DFT results

Compound & System & Method & Remark & Bader atomic charge q(Ru) in the electronic ground state [e] & Bader charge of Ru with the core hole (hole charge included) [e] \\
\hline
Ru(0001), with a full layer of H in fcc hollows & surface Ru atom (bonded to 2 H and 9 Ru, and to Br of the adsorbate; level with the adsorbate-free surface's top heavy atom; one of 3 alike) beside adsorbed atomic Br, coverage 0.99 per nm² & r2SCAN on r2SCAN+rVV10 geometries & a bond of the surface opens & 0.19 & -0.12 \\